Calculated properties

Compound & Symmetry & System & observed & Theory & Remark & Highest phonon wavenumber at q = 0 (without LO–TO splitting) [cm-1] \\
\hline
Cs$_{2}$HgSe & Fm$\bar{3}$m & - & - & PET-MAD-S 1.6 (machine-learned potential) & without LO-TO splitting & 76 \\
AuCd-type MoPt & - & (010) biaxial strain, ε = -2.4% & - & PBEsol & without LO-TO splitting & 247 \\
AcBrGeMg & R$\bar{3}$m & at a pressure of 1 GPa & - & HSE06+D3(BJ) & without LO-TO splitting & 295 \\
Cr$_{3}$N$_{2}$ & R$\bar{3}$m & under uniaxial strain of -0.8% in the [1$\bar{1}$00] direction & - & PBEsol & without LO-TO splitting & 656 \\
GeNTi$_{2}$ & R$\bar{3}$m & - & - & HSE06 & without LO-TO splitting & 623 \\
AlGaLa & P$\bar{6}$m2 & - & - & PET-OMat-S (machine-learned potential) & without LO-TO splitting & 318 \\
gold(I) iodide & P$\bar{3}$m1 & - & - & rVV10 & without LO-TO splitting & 111 \\
SrMgBiH & P4/nmm & - & - & PBEsol & without LO-TO splitting & 772 \\
Ag$_{2}$CoSn & P6$_{3}$/mmc & - & - & PBEsol & without LO-TO splitting & 228 \\
zirconia & Pnma & - & ZrO2 (monoclinic, P21/c): highest zone-centre phonon 757 cm⁻¹ (highest Raman-active mode, Raman spectroscopy) & r2SCAN & without LO-TO splitting & 689 \\
titanium nitride & - & (111) biaxial strain, ε = +1% & - & GFN1-xTB (tight binding) & without LO-TO splitting & 277 \\
BaMgPd2In2 & P-3m1 & - & - & LDA & without LO-TO splitting & 248 \\
Pd3PtAg2S6 & P-3m1 & at 8 GPa & - & PET-OMat-S (machine-learned potential) & without LO-TO splitting & 358 \\
N$_{6}$RuW$_{5}$ & P$\bar{6}$m2 & - & - & MACE-MPA-0 (machine-learned potential) & without LO-TO splitting & 571 \\
Al4SiC4 & P63mc & +1.5% biaxial strain in the (0001) plane & - & r2SCAN & without LO-TO splitting & 919 \\
Br$_{2}$Sr$_{2}$Te & R$\bar{3}$m & - & - & rVV10 & without LO-TO splitting & 156 \\
BiAsO4 & I41/a & - & - & HSE06 & without LO-TO splitting & 829 \\
Al$_{4}$As$_{2}$NP & P$\bar{4}$m2 & - & - & r2SCAN & without LO-TO splitting & 528 \\
CsLiO$_{2}$Zn & I$\bar{4}$m2 & - & - & PBEsol & without LO-TO splitting & 499 \\
BrCaO$_{6}$Tl & P312 & lattice parameters set to CaTlO$_{6}$I values & - & r2SCAN+D3(BJ)-ATM & without LO-TO splitting & 617 \\
AlAsB$_{2}$P$_{2}$ & Imm2 & (100) biaxial strain, ε = -0.5% & - & r2SCAN & without LO-TO splitting & 718 \\
CrNb$_{5}$ & Cmmm & (010) biaxial strain, ε = -3.6% & - & SevenNet-l3i5 (machine-learned potential) & without LO-TO splitting & 225 \\
Cd$_{5}$MgTe$_{7}$Zn & Cm & at a pressure of 2 GPa & - & PBEsol & without LO-TO splitting & 272 \\
AlCo$_{5}$Ta$_{2}$ & C222 & under uniaxial strain of +1.2% in the [100] direction & - & MACE-MPA-0 (machine-learned potential) & without LO-TO splitting & 322 \\
YPt & Cmcm & - & - & SG4 & without LO-TO splitting & 176 \\
TiNiPd2 & P4/mmm & - & - & HSE06 & without LO-TO splitting & 232 \\
Cl$_{6}$GeK$_{2}$Zn & R3 & - & - & PBEsol & without LO-TO splitting & 344 \\
ZnScGaSe$_3$Te & P1, triclinic & lattice fixed to that of ZnAlGaSe$_3$Te & - & PBEsol & without LO-TO splitting & 302 \\
AgF & P63/mmc & +2.4% biaxial strain in the (0001) plane & - & r2SCAN & without LO-TO splitting & 332 \\
F$_{6}$LaRb$_{3}$ & C2/m & - & - & r2SCAN & without LO-TO splitting & 431 \\
ClILi$_{2}$ & I$\bar{4}$2d & (001) biaxial strain, ε = -3% & - & r2SCAN & without LO-TO splitting & 397 \\
niobium diphosphide & C2/m & under uniaxial strain of +2.4% in the [010] direction & - & r2SCAN & without LO-TO splitting & 444 \\